Calculations on the etch step (*Si)2(*SiH)Si(OH) + H2O2(g) → (*Si)(*SiH)Si(OH)2 + *Si(OH) (H2O2 breaking the Si-Si back bond) on H-terminated Si(100)-(2×1) (one H per dimer atom) (1.18 nm² cell) with r²SCAN+rVV10 (remark: its k-points omit Γ, so the gap may be too wide) yield a highest occupied level of the slab relative to the vacuum level before reaction of -5.13 eV, a vacuum-referenced lowest unoccupied eigenvalue of the slab prior to the step of -3.48 eV, a vacuum-aligned highest occupied level of the product slab, free of gaseous products of -5.12 eV and a position of the slab's lowest empty electronic level after the step and loss of any gaseous product (vacuum level set to zero) of -3.27 eV.

With r²SCAN+rVV10, we obtain for the reaction O-Si(OEt)3* + NH2 → O-Si(OEt)2(OCHMe)* + NH3 (hydrogen abstraction by a radical; following O-H* + Si(OEt)4 → O-Si(OEt)3* + EtOH; the grafted Si is bonded to one O of the surface) on α-cristobalite SiO$_2$(101) slab with 4.9 single Si–OH groups per square nanometer of surface (1.63 nm² cell) a highest occupied level of the slab relative to the vacuum level before the reaction of -7.14 eV, a lowest unoccupied eigenvalue of the slab prior to the step (E$_{vac}$ = 0) of -1.09 eV and a change in the supercell dipole moment along the outward surface normal from the pre-reaction surface to the TS of -0.24 e Å.